DFT results

t-phase HfO<sub>2</sub> (space group P42/nmc) with 3.12 cation% La and 3.12 cation% P, zero pressure, one Hf<sub>30</sub>LaPO<sub>64</sub> SQS by DFT-LDA (remark: the same calculation in r2SCAN+rVV10 missed its lab check; the tetragonal cell is distorted, and is tetragonal only on average; linear only in small fields) → mean static dielectric constant at fixed strain 41.8, smallest eigenvalue of the static ε<sub>r</sub> tensor at zero strain change 24.8, middle eigenvalue of the static dielectric tensor at fixed strain 46.6, largest principal static dielectric constant at fixed strain 54.1
substitutional In on the Ta site in amorphous TaB<sub>2</sub>, arithmetic mean over sites by PBEsol on r2SCAN geometries (remark: not checked against measurements; a learned potential made the glass; some hops end in hardly any well; only 2 sites gave a value; sites were chosen for an easy hop of the host's atom) → vacancy exchange barrier with a neighboring Ta vacancy 0.69 eV, E<sub>a</sub>(vacancy hop) − E<sub>a</sub>(Ta self-hop), from barrier difference minus vacancy binding -2.03 eV